Computed values

When an isolated slab with 6 metal-atom layers built from bulk P21/c Hf<sub>0.5</sub>Zr<sub>0.5</sub>O<sub>2</sub> in the (010) orientation (alternating Hf/Zr layers, 2 substitution(s) of 2 F for one O per 27 Å² cell on each side) is calculated with one-shot HSE06 on r2SCAN+rVV10 orbitals and geometries (remark: not checked against measurements; the k-mesh can miss a band edge), the EA (bulk band edge, higher-vacuum-level surface) is 4.33 eV and the EA (bulk band edge, lower-vacuum-level surface) is 3.50 eV.